Simulation summary

| compound | symmetry | method | result | measured |
|---|---|---|---|---|
| SrBeSi | P63/mmc | r²SCAN | crystal density 3.19 g/cm3; energy above the convex hull of competing phases 35 meV per atom; DOS(E_F) 0.21 per eV per atom | - |
| SrAg2 | Imma | r²SCAN | crystal density 6.58 g/cm3; energy of cohesion 2.80 eV atom⁻¹; DOS(E_F) 0.345 per eV per atom | - |
| SrAsBr | P21/m | r2SCAN+rVV10 | crystal density 4.92 g/cm3; energy above the convex hull of competing phases -27 meV per atom; energy of cohesion 3.87 eV atom⁻¹ | - |
| YCuS2 | C2/m | r²SCAN | crystal density 3.90 g/cm3; energy of cohesion 5.00 eV atom⁻¹ | - |
| Na3BF6 | Fm-3m | r2SCAN+rVV10 | crystal density 3.11 g/cm3; energy above the convex hull of competing phases 320 meV per atom; energy of cohesion 4.30 eV atom⁻¹ | - |
| Nb2CCl2 | R-3m | r2SCAN+rVV10 | crystal density 5.32 g/cm3; energy above the convex hull of competing phases -19 meV per atom; energy of cohesion 6.03 eV atom⁻¹; DOS(E_F) 0.34 per eV per atom | - |
| Dy2Pt4Ga3 | R-3m | r²SCAN | crystal density 12.53 g/cm3; energy above the convex hull of competing phases 71 meV per atom; DOS(E_F) 0.65 per eV per atom | - |
| PtThTe | P4/nmm | GGA-PBE | crystal density 11.58 g/cm3; energy above the convex hull of competing phases 34 meV per atom; energy of cohesion 5.93 eV atom⁻¹; DOS(E_F) 0.33 per eV per atom | - |
| SrMg2Ge2 | I4/mmm | r²SCAN | crystal density 4.00 g/cm3; energy above the convex hull of competing phases -9 meV per atom; energy of cohesion 3.12 eV atom⁻¹; DOS(E_F) 0.23 per eV per atom | - |
| CaP | P-62m | r²SCAN | crystal density 2.45 g/cm3; energy above the convex hull of competing phases -35 meV per atom; energy of cohesion 4.02 eV atom⁻¹ | - |
| CuSi2P3 | Imm2 | r²SCAN | crystal density 3.30 g/cm3; energy above the convex hull of competing phases -95 meV per atom; energy of cohesion 4.17 eV atom⁻¹; DOS(E_F) 0.05 per eV per atom | - |
| ordered Rb0.75K0.25I | Pm-3m | r2SCAN+rVV10 | crystal density 3.52 g/cm3; energy above the convex hull of competing phases 4 meV per atom; energy of cohesion 2.86 eV atom⁻¹ | - |
| B2TeSe4 | I4/m | r2SCAN+rVV10 | crystal density 5.14 g/cm3; energy above the convex hull of competing phases 11 meV per atom; energy of cohesion 3.84 eV atom⁻¹ | - |
| Li2BaHgSb2 | P3m1 | r²SCAN | crystal density 6.09 g/cm3; energy above the convex hull of competing phases 14 meV per atom; energy of cohesion 2.58 eV atom⁻¹; DOS(E_F) 0.01 per eV per atom | - |
| YZrSb | I4/mmm | GGA-PBEsol | crystal density 6.86 g/cm3; DOS(E_F) 0.92 per eV per atom | - |
| YNiSi3 | Cmmm | r2SCAN+rVV10 | crystal density 4.77 g/cm3; energy above the convex hull of competing phases -16 meV per atom; energy of cohesion 5.47 eV atom⁻¹; DOS(E_F) 0.24 per eV per atom | - |
| NaNbS2 | P-6m2 | r2SCAN+rVV10 | crystal density 4.20 g/cm3; energy above the convex hull of competing phases 16 meV per atom; energy of cohesion 4.95 eV atom⁻¹ | - |
| In3TaSe2 | P-6m2 | r2SCAN+rVV10 | crystal density 7.86 g/cm3; energy above the convex hull of competing phases 20 meV per atom; energy of cohesion 4.09 eV atom⁻¹; DOS(E_F) 0.28 per eV per atom | - |
| La4GeI5 | C2/m | GGA-PBEsol | crystal density 5.66 g/cm3; DOS(E_F) 0.49 per eV per atom | - |
| TiBe12 | I4/mmm | r²SCAN | crystal density 2.33 g/cm3; energy above the convex hull of competing phases -2 meV per atom; energy of cohesion 4.02 eV atom⁻¹; DOS(E_F) 0.22 per eV per atom | density = 2.26 g/cm³ (X-ray density) |
| LaCoBe2 | R3m | r2SCAN+rVV10 | crystal density 5.68 g/cm3; energy of cohesion 4.25 eV atom⁻¹; DOS(E_F) 0.655 per eV per atom | - |
| V2BeC2 | R-3m | r²SCAN | crystal density 5.08 g/cm3; energy above the convex hull of competing phases 56 meV per atom; energy of cohesion 6.17 eV atom⁻¹; DOS(E_F) 0.25 per eV per atom | - |
| LuHf2Nb3In2 | P4/mmm | LDA | crystal density 10.90 g/cm3; DOS(E_F) 0.97 per eV per atom | - |
| SrPbAlNbO6 | P4/nmm | r²SCAN | crystal density 7.10 g/cm3; energy of cohesion 5.99 eV atom⁻¹ | - |